Simulation summary

## 4H-SiC in P6₃mc, Si–F complex (Si_C–Fᵢ), 4H, charge state 0, S = 1/2, hexagonal C site, approximately Cs symmetry
PBEsol on HSE06 geometries results
remark: this charge is never the stable one
integrated spin density summed over all C sites: 0.34 electrons
integrated spin density summed over all F sites: 0.07 electrons
integrated spin density summed over all Si sites: 0.59 electrons

## monoclinic HfO₂, Ti–vacancy complex (Ti_Hf–V_O), 3-coordinate O site, mean O–Hf bond length 2.08 Å, spin-only moments 1 μB (charge +1) and 2 μB (charge 0)
HSE06 results
remark: a real capture probably passes through an excited state; the host also self-traps holes; such barriers missed their lab check, and real ones can be far lower
ΔEb for h⁺ capture (Marcus), initial charge state 0: 2.32 eV

## gas-phase reaction Mo(OH)₂Cl₃ + H₂O → Mo(OH)₃Cl₂ + HCl
transition-state theory with Eckart tunneling on ωB97M-V//ωB97X-D3(BJ) results
remark: this method missed its lab check on rates
log10 of the bimolecular rate constant in cm³/(molecule·s) at 100 °C (high-pressure limit): -15.8
log10 of the bimolecular rate constant in cm³/(molecule·s) at 200 °C (high-pressure limit): -15.5
log10 of the bimolecular rate constant in cm³/(molecule·s) at 300 °C (high-pressure limit): -15.2
log10 of the bimolecular rate constant in cm³/(molecule·s) at 400 °C (high-pressure limit): -14.9

## elementary step CNH* → NH* + C* on Ti₅Si₃(0001) with mixed Si/Ti termination
harmonic transition-state theory on r²SCAN+rVV10//rev-vdW-DF2 results
remark: the same calculation in rev-vdW-DF2 missed its lab check on barriers; run without spin, with rev-vdW-DF2's change with spin added; the program warned about an electronic state; an adsorbed atom has sunk below the surface; no saddle was found on the path
300 °C reverse rate constant per site at unit coverages, log10(k/s⁻¹): -17.8

## clean Mo(110), band of the rock of CH3 bonded to Mo and Si (the lower in wavenumber of 2 such; 3 modes per cell) at the reacting site before the step F* + SiMe3* → SiMe3F (earlier: SiMe3F dissociates at its bond to F), 1.1 nm² surface cell
r²SCAN+rVV10 results
remark: such values missed their lab check in r2SCAN+rVV10
ω_harm (lowest mode of the band): 706 1/cm
maximum harmonic wavenumber among the band's modes: 765 1/cm

## amorphous In-Ga oxide (In:Ga = 1:1), O atom (bonded to 2 In and 1 Ga; 2.84 Å from the defect) at an O vacancy holding one H (charge -1; as H on metal; the missing O was bonded to 4 In; nearest metals In at 2.0 Å, In at 2.1 Å, In at 2.3 Å, In at 2.4 Å and In at 3.8 Å)
LAK on r²SCAN geometries results
remark: such values missed their lab check; a learned potential made the glass; it may ionize in a larger cell; metals trap two of the electrons, and in HSE06 such forms are almost never as stable as charge +1
¹⁷O QCC (C_Q): 4.66 MHz

## dissociation of adsorbed CH₃CH₂I into adsorbed CH₂CH₂I and H on F-precovered Rh(111) (9.9 F atoms per nm²), supercell area of 1.01 nm²
harmonic transition-state theory on r²SCAN+rVV10//rev-vdW-DF2 results
remark: the same calculation in rev-vdW-DF2 missed its lab check on clean surfaces' barriers; the barrier may be too high, as the path starts above the reactants' lowest state; the slab's lower magnetic state isn't used
log10 of the forward rate coefficient in s⁻¹ at 200 °C: 2.5
log10 of the forward rate coefficient in s⁻¹ at 300 °C: 4.1
log10 of the forward rate coefficient in s⁻¹ at 400 °C: 5.2
300 °C reverse rate constant per site at unit coverages, log10(k/s⁻¹): 9.8

## reaction Rh(PF3)* → Rh* + PF3* on Si-terminated MnP-type RhSi(011) (axes b < a < c) precovered with 15.2 Si per nm², supercell area of 1.58 nm²
r²SCAN+rVV10//rev-vdW-DF2 results
remark: the same calculation in rev-vdW-DF2 missed its lab check on clean surfaces' barriers; the surface itself rearranges; only an estimate, as no saddle converged
activation energy from the adsorbed reactant: 1.75 eV
transition-state energy relative to the separately adsorbed products: 0.05 eV

## the gas-phase reaction LaCp2(NCO) → LaCp2 + NCO
a collision-limit estimate on r²SCAN-D4//PBE0-D3(BJ) results
remark: not checked against measurements
common logarithm of an upper bound on the high-pressure-limit rate constant in s⁻¹ at 200 °C: -36.2
common logarithm of an upper bound on the high-pressure-limit rate constant in s⁻¹ at 300 °C: -26.6
common logarithm of an upper bound on the high-pressure-limit rate constant in s⁻¹ at 400 °C: -19.9

## bare, unpassivated (101̄0) AlN, C atom (in C2H5Zn; bonded to 3 H and C) of the adsorbed product of the step ZnEt2 → ZnEt* + Et*, at a coverage of 1.08/nm²
r²SCAN on r²SCAN+rVV10 geometries results
remark: the product may have lower forms
Bader charge on C in the ground state: -0.07 e
C Bader charge (core-hole state, incl. hole charge): -1.12 e
change in adsorbate Bader electron population from the ground state to the core-hole state (overestimates electron transfer): 0.18

## the reaction Hf(N(CH3)2)3* → Hf(N(CH3)2)2* + N(CH3)2* on Hf/N-terminated HfN(100)
harmonic transition-state theory on rev-vdW-DF2 results
remark: this method missed its lab check on barriers
log10 of the forward rate coefficient in s⁻¹ at 200 °C: 2.1
log10 of the forward rate coefficient in s⁻¹ at 300 °C: 4.1
log10 of the forward rate coefficient in s⁻¹ at 400 °C: 5.4
300 °C reverse rate constant per site at unit coverages, log10(k/s⁻¹): 3.9

## reaction Si2Cl6* → 2 SiCl3* on Co/Si-terminated CoSi(100) precovered with 1.3 iPr-amd per nm², 1.56 nm² cell, iPr-amd: N,N'-diisopropylacetamidinate
harmonic transition-state theory on r²SCAN+rVV10//rev-vdW-DF2 results
remark: the same calculation in rev-vdW-DF2 missed its lab check on clean surfaces' barriers; only an estimate, as no saddle converged; the slab's lower magnetic state isn't used; may be too fast, as any rise to the separated fragments isn't counted
log10 of the forward rate coefficient in s⁻¹ at 200 °C: 7.5
log10 of the forward rate coefficient in s⁻¹ at 300 °C: 8.4
log10 of the forward rate coefficient in s⁻¹ at 400 °C: 9.0
common logarithm of the reaction probability per surface collision from the gas phase at 300 °C, layer blocking not included: 0.0

## alpha-quartz GeO₂ in P3₁21, Y dopant on a Ge site, spin magnetic moments of 1 and 0 μB in charge states 0 and -1, respectively
HISS + one-dimensional multiphonon theory with HSE06 coupling results
remark: the same atoms are lower as another defect; one vibration describes it poorly; from an extrapolated curve; other routes probably dominate; such values missed their lab check badly, and real capture can be far faster
hole-capture cross section of the -1 charge state at 300 K, direct multiphonon process: 4.4e-16 cm²

## Al(CH₃)₂Cl₂/RuAl(110) with mixed Al/Ru termination
r²SCAN+rVV10//rev-vdW-DF2 results
remark: the same calculation in rev-vdW-DF2 missed its lab check; a bond is so stretched that an adsorbate may be little more than its pieces; some starts fell apart, so it may be short-lived; the slab's lower magnetic state isn't used
formation energy relative to Al(s), CH₄(g), HCl(g) and H₂(g): -3.15 eV

## shorted metal/Ga₀.₆₇Sc₀.₃₃N/metal structure ((0001)-oriented wurtzite film, Hf(0001) electrodes), 8 cation layers thick, ordered alloy with zigzag minority-cation chains, hcp Hf strained to match the film, single domain
spin-polarized r²SCAN+rVV10 on geometries relaxed without spin results
remark: the same calculation in r2SCAN+rVV10 missed its lab check; an interface reacted; rough, as the potential in the film isn't linear; includes any change in the interface's bonding
n-type Schottky barrier for P away from the electrode relative to P toward it: -0.48 eV

## reaction Al(CH3)2Cl* → Al(CH3)Cl* + CH3* on Al-terminated γ-TiAl(110) precovered with 4.4 N(CH3)2 per nm², supercell area of 1.37 nm²
harmonic transition-state theory on RPBE//rev-vdW-DF2 results
remark: may be too fast, as any rise to the separated fragments isn't counted
common logarithm of the reaction probability per surface collision from the gas phase at 300 °C, layer blocking not included: -32.4